DFT results

r2SCAN meta-GGA predicts that tetragonal TlBa₂CoO₅ in No. 123 has a volume of 15.3 Å3/atom.

r2SCAN meta-GGA predicts that triclinic Cs₂Os₂O₉ in No. 1 has a volume of 19.5 Å3/atom.

r2SCAN meta-GGA predicts that CuPt-ordered InGaP2 in R3m has a volume of 23.0 Å3/atom.

DFT (PBE) predicts that LuBr3 in R-3 has a volume of 39.6 Å3/atom.